Formula & Symmetry & Theory & Result \\
\hline
Nb6Fe16Sn4Si3 & I4/mmm & a learned potential, on a structure that the potential relaxed and DFT didn't & volume by a learned potential, on a structure that it relaxed and DFT didn't 13.98 Å³ per atom; formation energy by a learned potential, on a structure that it relaxed and DFT didn't -0.029 eV per atom; energy above rivals by a learned potential, on a structure that it relaxed and DFT didn't 202 meV per atom \\
MgRhB & F-43m & r2SCAN & volume 13.9 Å³ per atom \\